First-principles data

tetragonal Bi3In5 (I4/mcm, No. 140) by r²SCAN, from the optical spectrum -> ωp,intra 4.17 eV
Y4CoCu3 (Pm), wavelength: 555, thickness: 200 by r²SCAN, from the optical spectrum -> ωp,intra 2.19 eV